DFT results

## Ni3Si in Pm-3m, (111) surface, no spin
r2SCAN meta-GGA results
WF: 5.09 eV

## Fe6CoAl in P4/mmm, (112) surface
r2SCAN meta-GGA results
WF: 4.82 eV

## ZrRuH3 in Cmcm, (010) surface
r²SCAN+rVV10 results
WF: 3.63 eV

## LaRu3B2 in P6/mmm, (20-21) surface
r2SCAN meta-GGA results
WF: 3.39 eV